Computed values

[r²SCAN + T-matrix and Boltzmann transport] 4H-SiC (P63mc), Nb on C's site, 4H polytype, quasi-cubic (k) C site, charge +1, Nb relaxed off the site, no free-carrier scattering, averaged over directions (remark: this method missed its lab check on dopants that give free carriers; the defect's scattering is probably a little low): critical defect concentration for a 10% drop in κ_L at 300 K = 1.5e+18 cm^-3, critical defect concentration for a 50% drop in κ_L at 300 K = 2.6e+19 cm^-3